Simulation summary

| Compound | Symmetry | Case | Functional | Remark | Result | measured |
|---|---|---|---|---|---|---|
| tetragonal NpNi₂Si₂ | I4/mmm, No. 139 | biaxially strained by +0.75% in the (110) plane | PBEsol+SOC | doubtful: the average over energy may be far from the value at the Fermi level itself, and can even change the other way | density of states within about 0.4 eV of the Fermi level 1.499 states/eV per atom | - |
| cubic Ca₈Co | Fm3̄m, No. 225 | - | LDA | - | lowest optical phonon at the zone centre (negative if imaginary) 69.92 cm⁻¹ | - |
| orthorhombic TiZr₂C₂ | Immm, No. 71 | biaxially strained by +3% in the (001) plane | HSE12 | - | calculated band gap 0.00 eV | - |
| Co3Si | Fm-3m | on the lattice of Ru3Si | WC | - | net moment 1.11 μB/atom | - |
| body-centered tetragonal niobium dioxide | I4₁/a, No. 88 | - | rev-vdW-DF2 | - | calculated smallest direct gap 0.541 eV | - |
| rhombohedral Ti₃NiS₆ | R3̄, No. 148 | biaxially strained by +1.6% in the (0001) plane | r2SCAN | - | strain normal to the (0001) plane -0.883 % | - |
| monoclinic SnPtSSe₃ | Pm, No. 6 | - | r²SCAN-L | - | calculated smallest direct gap 1.005 eV | - |
| tetragonal MnFe₇ | I4/mmm, No. 139 | - | PBEsol | - | net moment 1.95 μB/atom | - |
| CoPt2Cu2Al | Fmm2 | - | PET-OMat-S (machine-learned potential) | without LO-TO splitting | top optical phonon 312 cm-1 | - |
| tetragonal CrCu₃ | I4/mmm, No. 139 | in the CrAl₃ lattice | r2SCAN | - | mean distance to the nearest neighbour 2.703 Å; mean distance from the Cu site to its 12 nearest neighbours 2.751 Å | - |
| Cd3SbI3 | Pm | - | HSE06 | - | calculated band gap 1.52 eV | - |
| trigonal Ta₂TiSiC₄ | P3m1, No. 156 | P3m1 chemical order, 10% hetero-pairs | HSE06 | doubtful: it includes the strain energy of another functional's geometry | energy relative to the P3m1 order with 40% unlike pairs 0.241 meV/atom | - |
| AgGe2P3 | Imm2 | - | HSE06 | - | volume 20.9 Å³/atom | - |
| Mg3Pt2In2 | R-3m | - | MACE-MPA-0 (machine-learned potential) | - | bulk modulus 75 GPa | - |
| rhombohedral BiCuO₂ | R3̄m, No. 166 | - | r2SCAN | - | elastic constant C13 97.03 GPa; elastic constant C33 205.7 GPa; elastic constant C44 8.71 GPa; Poisson's ratio (Hill average) 0.412; longitudinal speed of sound in a polycrystal 4.313 km/s; transverse speed of sound in a polycrystal 1.669 km/s | - |
| tetragonal CdHgZnTe₃ | I4mm, No. 107 | at 1 GPa | vdW-DF3-opt2 | - | density of states within about 0.2 eV of the Fermi level 0.494 states/eV per atom | - |
| monoclinic Bi₂InS₄I | C2/m, No. 12 | - | PBEsol | - | lattice constant a 12.51 Å; lattice constant b 3.924 Å; lattice constant c 9.637 Å; density 6.175 g/cm³; mean distance to the nearest neighbour 2.718 Å; β of the conventional cell 116.4 ° | - |
| hexagonal Mn₃Sn | P6₃/mmc, No. 194 | - | r2SCAN | doubtful | volume 16.5 Å³/atom | - |
| trigonal Be₄Zn₂Se₅Te | P3m1, No. 156 | - | evGW0@r²SCAN | - | calculated smallest direct gap 3.446 eV | - |
| BaRh3Sn2 | P6/mmm | -2% biaxial strain in the (11-20) plane | PBEsol+DMFT | - | largest lasting moment of a d shell in the paramagnet 0.048 μB; largest instantaneous moment of a d shell 1.089 μB; mass enhancement of the quasiparticles 1.089 | - |
| cubic NbPt₂Al | Fm3̄m, No. 225 | in the NbRu₂Al lattice | r2SCAN | - | mean distance to the nearest neighbour 2.665 Å; mean distance from the Pt site to its 8 nearest neighbours 2.665 Å | - |
| rhombohedral perovskite potassium niobate | - | biaxially strained by +1% in the (101̄0) plane | LDA | - | calculated smallest direct gap 2.892 eV | - |
| tetragonal BaAg₂SnSi | I4mm, No. 107 | - | HSE06 | - | calculated band gap 0.00 eV | - |
| tetragonal Ag₂TlNbO₄ | I4̄2m, No. 121 | - | MS-PBEl | - | volume 17.5 Å³/atom | - |
| trigonal TiMo₅ | P3̄m1, No. 164 | - | HSE06 | doubtful: it includes the strain energy of another functional's geometry | energy of formation -0.08 eV/atom | - |
| N2O | Pnma | +3.38% shear strain between [001] and [100] | HSE06+D3 | doubtful: the differences between the cells may be largely numerical noise or rounding | mean electron mass 1.58 m_e | - |
| orthorhombic CaH₂F₄ | Fddd, No. 70 | - | r2SCAN | - | transverse speed of sound in a polycrystal 3.094 km/s; elastic Debye temperature 470.7 K | - |
| Sn2Ta2O7 | C2/m | +3% biaxial strain in the (001) plane | r2SCAN | - | lattice constant a 8.390 Å; lattice constant b 7.095 Å; lattice constant c 5.336 Å; density 7.453 g/cm³; mean distance to the nearest neighbour 1.947 Å; shortest distance from Ta to its first shell of neighbours 1.868 Å | unstrained Sn2Ta2O7 (sukulaite, Fd-3m): density = 8.33 g/cm³ (synthetic) |
| trigonal NaLiZnO₂ | P3m1, No. 156 | - | vdW-DF | - | volume 11.6 Å³/atom | - |
| orthorhombic lithium hydrosulfide (LiHS) | Pmc2₁, No. 26 | - | PBEsol | - | static permittivity 5.3 | - |
| orthorhombic Nb₃Cu | Cmmm, No. 65 | - | SevenNet-0 (machine-learned potential) | - | lowest optical phonon at the zone centre (negative if imaginary) 58.98 cm⁻¹ | - |
| cubic NiAlSn | F4̄3m, No. 216 | - | mBEEF | - | energy of formation -0.43 eV/atom | - |